- triclinic NbSb<sub>3</sub>O<sub>8</sub> (P-1): r2SCAN meta-GGA formation energy -1.89 eV per atom
- monoclinic NaBa<sub>3</sub>Cu<sub>5</sub>Ag (P2<sub>1</sub>/m): r2SCAN meta-GGA formation energy 0.02 eV per atom